Simulation summary

Crystal, Symmetry, Theory, Remark, "Energy of mixing ΔE_mix (reference states: K2PdO3 and K2PdS3, both in space group C2/m) [meV atom⁻¹]"
monoclinic K4Pd2SO5, No. 8, optPBE-vdW, doubtful: the cell and its end members may not have kept one structure, 53.02